We ran r2SCAN+rVV10 on an inhibitor layer of diethyl sulfide (bound by Et2S → C2H5S* + C2H5*) on bare Ru(0001) (1.57 nm² cell, 0.6 molecules per nm²) (remark: this form may be reached only by further steps) and found that its ⟨d(S–Ru)⟩ for bonds to the surface is 2.29 Å, its average Bader partial charge of the largest surface-bound fragment of a molecule is -0.26 e and its Δμz of the cell relative to the uninhibited surface, with z along the outward normal and positive meaning positive end outward is 0.77 e Å.